Computed values

Task: estimate the DFT (PBEsol) result for an isolated sheet of BiSbTe2Se.
Answer: CBM depth below vacuum 4.64 eV

Task: estimate the DFT (PBEsol) result for Fe substituting for Pd (site 3 of 3) in Y3Pd2Cu [P-3m1] (1 in 12).
Answer: substitution energy 2.10 eV

Q: What does TASK give for tin incorporated on the silicon sublattice (Sn_Si) in chalcopyrite ZnSiAs2 (substitution level 1/8)?
A: The median photon energy hν for optical transitions is 4.951 eV.

Q: What does AM05 give for the Co2Pt3Cu(1 0 1) surface [#123] (t_film = 10.4 Å)?
A: The work function is 4.65 eV.

Q: What does DFT (r2SCAN) give for Ge substituting for Sn in AuInSn [P42/mmc] (25% Ge)?
A: The density of states within about 0.4 eV of the Fermi energy is 0.342 states/eV per atom.

Task: estimate the DFT (r2SCAN) result for Mn3GeSn2 [#191].
Answer: cell length a 5.200 angstrom and length of lattice vector c 4.622 angstrom

Task: estimate the DFT (PBEsol) result for Al4TeS3 [#221].
Answer: formation energy per atom -0.39 eV atom⁻¹

Task: estimate the hybrid DFT (HSE06) result for CuAsO4 [C2/c].
Answer: cell length a 7.634 angstrom, b-axis lattice constant 6.044 angstrom and length of lattice vector c 7.286 angstrom

Q: What does r2SCAN+D4 give for strontium incorporated on the potassium sublattice (Sr_K) (site 1 of 2) in RbK2BiI6 [#146] (substitution level 1/8) (remark: doubtful: it includes the strain energy of another functional's geometry)?
A: The substitution energy is -0.27 eV.

Q: What does hybrid DFT (HSE06) give for the neutral selenium vacancy (V_Se) (next to 3 Cd and 1 Mg) in MgCd6ZnSe8 [#119] (supercell size: 32 atoms, reference: pure elements) (remark: doubtful: it includes the strain energy of another functional's geometry)?
A: The defect formation energy is 3.21 eV.

Q: What does DFT (PBEsol) give for the LaRhGe(0 1 0) surface [#12] (t_film = 8.8 Å)?
A: The work function is 3.77 eV.

Task: estimate the hybrid DFT (HSE06) result for CoAu2AgIn [P3m1] (remark: doubtful: it includes the strain energy of another functional's geometry).
Answer: formation energy per atom -0.03 eV atom⁻¹

Q: What does TM give for the neutral silicon vacancy (Vac_Si) in V6WSi [#200] (periodic cell with 32 atoms)?
A: The density of states within about 0.4 eV of the Fermi energy is 1.085 states/eV per atom.

Q: What does DFT (PBEsol) give for palladium incorporated on the nickel sublattice (Pd_Ni) (site 2 of 2) in MgNi2SbO6 [#146] (substitution level 1/8)?
A: The density of states within about 0.4 eV of the Fermi energy is 0.243 states/eV per atom, the DOS spin polarization near EF is 35.74 %, the net spin magnetisation per cell is 11.89 μ_B and the maximum spin magnetic moment on a single atom is 1.309 μ_B.

Task: estimate the hybrid DFT (HSE06) result for the (110) surface of Fr3IrF6 [Fm-3m] (6.8 Å film) (remark: doubtful: the cells may differ in a second way, such as a distortion that only some of them made, so their differences needn't come from the stated change).
Answer: surface energy per unit area 0.16 J/m^2

Q: What does DFT (PBEsol) give for the neutral germanium vacancy (V_Ge) in La3CoGa3Ge2 [#157] (supercell size: 27 atoms, reference: pure elements)?
A: The defect formation energy is 1.60 eV.

Task: estimate the DFT (PBEsol) result for ScHfCo2 [#123].
Answer: net magnetization 0.27 Bohr magnetons per atom

Q: What does MS-PBEl give for V4GaSi [#123]?
A: The volume per atom is 13.4 Å3/atom.

Q: What does DFT (r2SCAN) give for rhenium incorporated on the cadmium sublattice (Re_Cd) in stannite-type Cu2CdSiTe4 (substitution level 1/4)?
A: The cell length a is 6.117 angstrom and the length of lattice vector c is 11.82 angstrom.

Task: estimate the r2SCAN+rVV10 result for Cr substituting for V in Cs2VF6 [Fm-3m] (1 in 4) (remark: doubtful: the run may have ended in a false, metastable or unconverged electronic or spin state).
Answer: maximum spin magnetic moment on a single atom 2.208 μ_B

Q: What does MACE-MPA-0+D3(BJ) (machine-learned potential) give for YAgSTe [P21]?
A: The bulk modulus B0 is 56 GPa.

Q: What does DFT (r2SCAN) give for lithium incorporated on the zinc sublattice (Li_Zn) (site 3 of 6) in Mg2Zn6S5Se3 [#156] (substitution level 1/18)?
A: The cell length a is 3.922 angstrom, the length of lattice vector c is 25.86 angstrom, the average of the 4 shortest interatomic distances from the doping site is 2.456 angstrom and the ΔV/V (per-atom volumes) is 0.105 %.

Q: What does DFT (r2SCAN) give for Ti4TaRu3Cu2 [#160]?
A: The cell length a is 4.360 angstrom, the length of lattice vector c is 26.66 angstrom, the ρ_calc is 9.111 g/cm³, the mean nearest-neighbour (NN) spacing is 2.638 angstrom and the minimum distance between any two atoms is 2.597 angstrom.

Task: estimate the hybrid DFT (HSE06) result for the In2S2Se(0 0 1) surface [#15] (t_film = 11.9 Å).
Answer: ionization energy 6.95 eV

Q: What does hybrid DFT (HSE06) give for chlorine incorporated on the selenium sublattice (Cl_Se) in Y2PdSe [#166] (substitution level 1/7) (remark: doubtful: it includes the strain energy of another functional's geometry)?
A: The substitution energy is 0.57 eV.

Task: estimate the DFT (PBEsol) result for the PbSnSSe(0 1 0) surface [#8] (t_film = 12.6 Å).
Answer: surface energy per unit area 0.28 J/m^2

Q: What does MN15-L give for a neutral As vacancy (next to 4 Al) in GaAl3N2As2 [P3m1] (32-atom cell)?
A: The density of states within about 0.4 eV of the Fermi energy is 0.108 states/eV per atom.

Task: estimate the DFT (PBEsol) result for K2Cd2F2BrCl3 [Pm].
Answer: volume per atom 26.5 Å3/atom

Q: What does DFT (r2SCAN) give for a neutral Hf-on-Ru antisite (next to 6 Hf, 6 Ru and 2 Ta) in Hf5TaRu6 [Immm] (24-atom cell)?
A: The density of states within about 0.4 eV of the Fermi energy is 0.426 states/eV per atom.

In experiments on undoped Si (Si24, Cmcm), the band gap is 1.35 eV (quasi-direct).
Q: What does hybrid DFT (HSE06) give for a substitutional vanadium atom (site 2 of 3) in open-framework Si (Si24) (substitution level 1/36)?
A: The theoretical largest energy gap near the Fermi level is 0.762 eV, the theoretical E_gap (HOMO-LUMO) is 0.762 eV, the net spin magnetisation per cell is 1.001 μ_B and the maximum spin magnetic moment on a single atom is 1.602 μ_B.

Task: estimate the r2SCAN+rVV10 result for the (110) surface of Ti3FeN [Cmcm] (8.6 Å film).
Answer: density of states within about 0.2 eV of the Fermi energy 0.760 states/eV per atom

Q: What does DFT (r2SCAN) give for Lu substituting for Ta in M-type GdTaO4 [C2/c] (1 in 4)?
A: The net spin magnetisation per cell is 26 μ_B and the maximum spin magnetic moment on a single atom is 6.923 μ_B.